DFT results

## RhCuTe$_4$ (P2/m), pressure: 4 GPa
MACE-MPA-0 (machine-learned potential) results
remark: without LO-TO splitting
top zone-centre optical mode: 197 cm^-1

## TaIrSi (F-43m), biaxially strained by -0.75% in the (001) plane
BLYP results
calculated minimum direct band gap: 1.280 eV